Calculated properties

r²SCAN+rVV10 predicts that C16H12Ag2N8 (P-1, no. 2) has a C45 of -0.3 GPa, a C46 of -2.8 GPa and a C56 of -0.7 GPa. r2SCAN gives MgNiCu2 (P4/mmm) a Mg-site Vzz of 0.57 ×10²¹ V/m², an electric field gradient asymmetry η at the magnesium nucleus of 0.00, a magnitude of CQ(Mg) of 2.76 MHz, a maximum magnesium nuclear quadrupole resonance (NQR) frequency of 0.829 MHz, a Ni-site Vzz of -2.22 ×10²¹ V/m² and an electric field gradient asymmetry η at the nickel nucleus of 0.00. r2SCAN predicts that Co5MoTi6 (Immm, no. 71) has a site-resolved magnetic moment (Mo) of 0.06 μ_B. r²SCAN+rVV10 gives Cr2K2Te6Ti (C2/m, no. 12) a magnitude of CQ(Cr) of 0.977 MHz, a maximum chromium nuclear quadrupole resonance (NQR) frequency of 0.514 MHz, a Ti-site Vzz of 0.25 ×10²¹ V/m², an electric field gradient asymmetry η at the titanium nucleus of 0.76, a magnitude of CQ(Ti) of 1.50 MHz and a maximum titanium nuclear quadrupole resonance (NQR) frequency of 0.301 MHz. r2SCAN gives perovskite CuO3Se (Pnma, no. 62) an electron effective mass for density of states calculations of 1.2 m_e, a NC (300 K) of 3.2e+19 cm^-3, an energy separation to the next conduction band of the same spin of 0.11 eV, an opposite-spin CB edge relative to the overall CB minimum of 3.17 eV, a mh of 2.8 m_e and a m*_DOS,h of 4.5 m_e. r²SCAN+rVV10 gives Ba2Sc2Sb2As (I4/mmm) a D(EF) of 0.84 per eV per atom. r2SCAN gives ordered BaSr1.5Ca0.5MgSi2O8 (Pm, no. 6) an electron effective mass for density of states calculations of 0.44 m_e, a NC (300 K) of 7.2e+18 cm^-3, an energy of the next conduction band above the lowest one of 0.38 eV, a mh of 4.3 m_e, a m*_DOS,h of 7.4 m_e and an effective density of states in the valence band at 300 K of 5.1e+20 cm^-3. r2SCAN gives GeMgRh (P4/nmm, no. 129) a ΔHf of -0.57 eV/atom.